Within r2SCAN meta-GGA, MnOF₂(010) surface [P2₁/c] (thickness t = 4.9 Å) is found to have a surface energy of 0.4 J/m².
Within GGA-PBEsol, a neutral C-on-N antisite in VTi3C3N [R3m] (32-atom cell) is found to have a density of states within about 0.4 eV of the Fermi level of 0.307 states/eV per atom.